Simulation summary

According to transition-state theory with Eckart tunneling on ωB97M-V//ωB97X-D3(BJ), the gas-phase formation of Mo(NH2NH)Cl3 and HCl from MoCl4 and N2H4 by protonolysis (remark: this method missed its lab check on rates; overstated, as the saddle lies below the reactants) has a log10 of the rate constant in cm³ molecule⁻¹ s⁻¹ (100 °C, high-pressure limit) of -11.0, a log10 of the rate constant in cm³ molecule⁻¹ s⁻¹ (200 °C, high-pressure limit) of -11.6, a log10 of the rate constant in cm³ molecule⁻¹ s⁻¹ (300 °C, high-pressure limit) of -12.0 and a log10 of the rate constant in cm³ molecule⁻¹ s⁻¹ (400 °C, high-pressure limit) of -12.2.